First-principles data

[r²SCAN+rVV10] H-covered Si(111) with one adatom bound to each topmost Si, etch step (*Si)SiH3 + HF(g) + H2O(g) → *SiH + H2O(g) + SiH3F(g) (HF breaking the last Si-Si back bond, with H2O as the proton's relay), 1.15 nm² cell: change in the slab's outward dipole per simulation cell on going from the unreacted surface to the saddle point = 0.10 e Å, TS Hirshfeld charge (reacting F atom) = -0.15 e, TS Hirshfeld charge (reacting O atom) = -0.09 e, post-reaction outward dipole of the simulation cell minus that of the pre-reaction surface (any gas-phase product excluded) = 0.00 e Å
[DLPNO-CCSD(T)/CBS//B3LYP-D4 plus ωB97M-V/SMD solvation] Si-Br bond scission by HF in the halogen-etched Si model cluster SiH2(SiH3)-Br in water, 3 further explicit waters, etchant at 1 mol/L, associative path (remark: this method missed its lab check; in ωB97M-V/SMD it lies below a neighboring minimum, so is no barrier from that side): relative Gibbs free energy of TS1 (Si-F bond forming and 2 H transfers, 25 °C, separated reactants set to zero) = 36.2 kJ/mol
[PBEsol] polar Pca2₁ phase of HfO2 with 18.8 cat.% Fe and compensating vacancies on 4.69% of O sites, stress-free, one quasi-random Hf26Fe6O61 cell (remark: the gap is narrow, which makes responses unsure): εr^S (static, mean) = 25.8, static dielectric constant for E ∥ a (long axis), clamped cell = 21.6, εb at fixed strain (static) = 27.0, low-frequency dielectric constant along [001], the polar axis, at constant strain = 28.9
[LAK on r²SCAN geometries] amorphous 2:3:1 indium-gallium-zinc oxide, Ga atom (bonded to 4 O; 3.88 Å from the defect) at an O vacancy (charge 0; the missing O was bonded to 2 In and 1 Ga; nearest metals In at 2.2 Å, In at 2.3 Å, Ga at 2.9 Å, In at 3.0 Å and Zn at 3.4 Å) (remark: such values missed their lab check; a learned potential made the glass; it may ionize in a larger cell): ⁷¹Ga quadrupolar coupling constant C_Q = -7.3 MHz
[RPBE] Rh-site Ta at the [1-10] symmetric tilt Σ3 (112) grain boundary in CsCl-type RhAl, one solute atom per 0.87 nm² (remark: not checked against measurements): solute-induced change in the work of separation per solute atom in the Rice-Wang model, solute staying where cleavage leaves it (negative = embrittling) = 0.87 eV
[r2SCAN] the fcc Ir(111) / 3.5 F atoms per nm² / fcc Ir(111) junction, listed from the bottom up, close-packed rows parallel, the two leads aligned (remark: this method missed its lab check; an idealized interface; it has moments that may be an artifact): work of separation at the weakest cut = 3.77 J m-2
[LAK] LaZn4 (Cmcm, no. 63), r2SCAN structure, axes c < a < b: ballistic-limit conductance per cross-sectional area, current crossing the (001) plane = 0.473 ×10¹⁵ S/m², ballistic-limit conductance per cross-sectional area, current crossing the (100) plane = 0.401 ×10¹⁵ S/m², ballistic-limit conductance per cross-sectional area, current crossing the (010) plane = 0.391 ×10¹⁵ S/m², ballistic-limit conductance per cross-sectional area, current crossing the (110) plane = 0.400 ×10¹⁵ S/m², ballistic-limit conductance per cross-sectional area, current crossing the (101) plane = 0.440 ×10¹⁵ S/m², ballistic-limit conductance per cross-sectional area, current crossing the (011) plane = 0.462 ×10¹⁵ S/m²
[DD-PBE0] fluorine incorporated in place of oxygen in an amorphous In-Zn-O network (In-to-Zn ratio of 2 to 1), at an O site originally bonded to In at 2.04 Å, In at 2.05 Å, In at 2.11 Å, Fermi level at the conduction band minimum, against ½F2 and ½O2 (remark: a learned potential made the glass; not checked against measurements; one site in one model; the ion has left its site, so it's more like an interstitial near a neutral vacancy): formation energy in charge state -1 = 0.25 eV
[rev-vdW-DF2//r²SCAN+rVV10] a-SiO2 (4.1 OH/nm²), reaction O-[C4H12NSi]* + Ru(EtCp)2 → O-Ru(EtCp)* + [C4H12NSi]EtCp (Ru(EtCp)2 = bis(ethylcyclopentadienyl)ruthenium) at a full inhibitor layer of bis(dimethylamino)dimethylsilane (bound by SiMe2(NMe2)2 + H* → SiC4H12N* + C2H7N; 2.1 per nm²), 1.45 nm² cell (remark: not checked against measurements; from a constrained structure, not a true saddle; one patch of a glass that a learned potential made; the slab has a lower form): apparent activation energy relative to the separated reactants = 3.41 eV, ΔE‡ (from the adsorbed state) = 4.15 eV
[r²SCAN-D4//ωB97X-D3(BJ)] gas-phase electron-impact dissociative ionization Ni(CO)3(PF3) + e⁻ → PF3⁺ + Ni(CO)3 + 2e⁻ (remark: not checked against measurements): thermochemical threshold at 0 K = 12.35 eV
[HSE06 ΔSCF on r²SCAN geometries] amorphous In-Ga-Zn oxide (In:Ga:Zn = 2:1:1), O atom (neighbours In at 2.05 Å (which has 5 O), In at 2.09 Å (6 O), In at 2.29 Å (4 O); 2.26 Å from the defect) at an O vacancy holding one H (charge -1; as H on metal; the missing O was bonded to 3 In and 1 Zn; nearest metals Ga at 1.6 Å, In at 1.7 Å, In at 2.4 Å, Zn at 3.0 Å and In at 3.6 Å) (remark: not checked against measurements; a learned potential made the glass; metals trap two of the electrons, and in HSE06 such forms are almost never as stable as charge +1; without the cell's charged background, about 0.2 eV higher per unit of positive charge): core-electron binding energy shift ΔCEBE of O 1s from the O mean in the defect-free film = -1.02 eV
[transition-state theory on r²SCAN+rVV10] hydrogenated amorphous carbon (a-C:H, 36 at.% H, C96H54 cell), one NO molecule, at one cell's bottleneck, in a ring of 21 C atoms, centred 1.29 Å from the nearest atom of the undisturbed glass, closest contact O to H 2.07 Å (remark: not checked against measurements; the glass is a bond-switching model; the search can miss sites where the gas takes an electron or reacts; may hold only below about 10^5 Pa; uncertain by an order of magnitude or more; a real film may be far more permeable): base-10 logarithm of the gas permeability of that cell in mol/(m·s·Pa) at 25 °C in the dilute limit = -31.3